Simulation summary

calcium chromate(VI) (Imma) / MVS / calculated electronic band gap 2.97 eV
Ga2In5PSb6 (R3m), Sn substitutional on In (Sn_In) (site 4 of 5), doped with 20% tin / PBEsol / lattice constant a 4.521 angstrom / unit cell dimension c 75.58 angstrom / mean dopant–neighbour distance over the 4 closest atoms 2.709 angstrom / volumetric strain based on volume per atom 1.047 %